Simulation summary

| crystal | system | method | remark | result |
|---|---|---|---|---|
| a-InGaZnO (In:Ga:Zn = 5:1:3) | O atom (bonded to 2 In and 2 Zn at 1.95 to 2.19 Å) (the lower in coupling of 2 such), quenched structure 2, no defects | r²SCAN | such values missed their lab check; a learned potential made the glass | quadrupole coupling C_Q of ¹⁷O -1.64 MHz; field-gradient asymmetry η 0.69 |
| a-InGaZnO4 (cooling rate 3 K/ps) | O atom (bonded to 2 In, 1 Ga and 1 Zn; 3.63 Å from the defect) at interstitial H (charge -1; as a hydroxyl; nearest metals Ga at 2.4 Å, Zn at 2.6 Å, Ga at 2.6 Å, In at 2.7 Å and In at 2.9 Å) | HSE06 on r2SCAN geometries | such values missed their lab check; a learned potential made the glass; metals trap two of the electrons, and in HSE06 such forms are almost never as stable as charge +1; includes a lasting rearrangement of the glass | quadrupole coupling C_Q of ¹⁷O -2.82 MHz |
| amorphous In-Ga-Zn oxide (In:Ga:Zn = 1:3:6) | O atom (bonded to 1 In, 1 Ga and 2 Zn at 1.90 to 2.47 Å), defect-free, quenched sample 4 | HSE06 on r2SCAN geometries | such values missed their lab check; a learned potential made the glass | quadrupole coupling C_Q of ¹⁷O 1.70 MHz |
| non-crystalline Ga2O3 | O atom (bonded to 4 Ga at 1.84 to 2.25 Å), quenched structure 2, no defects | HSE06 on r2SCAN geometries | such values missed their lab check; a learned potential made the glass | quadrupole coupling C_Q of ¹⁷O 4.47 MHz |
| indium gallium oxide (amorphous, 3 In per 1 Ga) | O atom (bonded to 4 Ga; 3.27 Å from the defect) at an O vacancy (charge +2; the missing O was bonded to 3 In and 1 Ga; nearest metals In at 2.2 Å, Ga at 2.3 Å, In at 2.3 Å, In at 2.8 Å and Ga at 3.1 Å) | LAK on r2SCAN geometries | such values missed their lab check; a learned potential made the glass | quadrupole coupling C_Q of ¹⁷O -1.67 MHz |
| amorphous In-Zn oxide (In:Zn = 1:3) | O atom (bonded to 1 In and 3 Zn; 2.87 Å from the defect) at an O vacancy (charge 0; the missing O was bonded to 1 In and 3 Zn; nearest metals In at 1.7 Å, Zn at 1.8 Å, Zn at 1.9 Å, Zn at 2.3 Å and Zn at 3.4 Å) | r²SCAN | such values missed their lab check; a learned potential made the glass | quadrupole coupling C_Q of ¹⁷O -2.25 MHz; field-gradient asymmetry η 0.71 |
| a-InGaZnO (In:Ga:Zn = 1:1:2) | O atom (bonded to 1 In, 1 Ga and 2 Zn; 3.36 Å from the defect) at interstitial H (charge -1; as H on metal; nearest metals Zn at 1.7 Å, Ga at 1.7 Å, Zn at 2.9 Å, Zn at 3.0 Å and In at 3.3 Å) | LAK on r2SCAN geometries | such values missed their lab check; a learned potential made the glass; usually not the lowest form at this charge; includes a lasting rearrangement of the glass | quadrupole coupling C_Q of ¹⁷O 4.13 MHz |
| amorphous In-Ga oxide (In:Ga = 1:1) | O atom (bonded to 3 In and 1 Ga; to 2 In and 1 Ga without the defect; 3.55 Å from the defect) at interstitial H (charge +1; as a hydroxyl; nearest metals In at 2.7 Å, Ga at 2.7 Å, In at 2.7 Å, Ga at 2.8 Å and In at 2.9 Å) | r²SCAN | such values missed their lab check; a learned potential made the glass; includes a lasting rearrangement of the glass | quadrupole coupling C_Q of ¹⁷O -2.27 MHz; field-gradient asymmetry η 0.74 |